DFT results

In<sub>3</sub>Cd<sub>2</sub>NaBa<sub>6</sub> (space group Immm); DFT (r2SCAN) (remark: doubtful: it includes the strain energy of another functional's geometry); energy of mixing from Ba2CdIn and Ba2NaIn in the Fm-3m structure -9.902 meV/atom